First-principles data

Q: What does rev-vdW-DF2 give for the reaction Si(CH3)2(OC(CF3)(CHC(CF3)(O)))* → Si(CH3)(OC(CF3)(CHC(CF3)(O)))* + CH3* on Cu(111)?
A: The Si-C distance in the transition state (breaking bond) is 3.13 Å, the magnitude of the transition state's imaginary frequency (rigid slab) is 93 cm-1, the net Bader charge on the adsorbate in the transition state is -0.91 e and the zero-point correction to the forward barrier is -0.06 eV.